DFT results

According to optB86b-vdW, magnesium at the silicon position (MgSi) in orthorhombic CuSiO3 (copper metasilicate) (Pmma) (with 12.5% magnesium) (remark: not the ground state) has a total magnetic moment per cell of 6 μB and a largest local spin magnetic moment μ_spin of 0.602 μB.
At the PBEsol level, a neutral V interstitial in TlGeVCl6 (P312) (27-atom cell) shows a total magnetic moment per cell of 11 μB and a largest local spin magnetic moment μ_spin of 2.321 μB.
At the r²SCAN+rVV10 level, antimony at the sulfur position (SbS) (site 1 of 2) in orthorhombic Cd2SSe (I2_12_12_1) (1 in every 8 substituted) (remark: doubtful) shows a total magnetic moment per cell of 0.333 μB and a largest local spin magnetic moment μ_spin of 0.105 μB.
According to optB88-vdW, Ti substituting for Sc in ScRhZn4 (F-43m) (1 in 4) has a total magnetic moment per cell of 1 μB and a largest local spin magnetic moment μ_spin of 0.816 μB.
According to LDA, a neutral native calcium interstitial (Ca_i) in rhombohedral CaPS3 (R-3) (cell size N_atoms = 40) (remark: doubtful) has a total magnetic moment per cell of 0.000 μB.
According to PBEsol, a neutral Br vacancy in CsBeBr3 (R3m) (35-atom cell) has a total magnetic moment per cell of 1 μB and a largest local spin magnetic moment μ_spin of 0.163 μB.
According to r2SCAN, Te substituting for Al in ScAlO3 perovskite (Pnma) (1 in 8) has a total magnetic moment per cell of 1 μB and a largest local spin magnetic moment μ_spin of 0.166 μB.
According to TASK, bromine at the sulfur position (BrS) (site 1 of 3) in monoclinic BaCaGeS4 (P2_1/m) (1 in every 16 substituted) has a total magnetic moment per cell of 1 μB and a largest local spin magnetic moment μ_spin of 0.328 μB.